* SrGeSe2 (Pnma), carriers: electrons: HSE06 with spin-orbit coupling where it matters, over all directions mean electron effective mass 0.44 m_e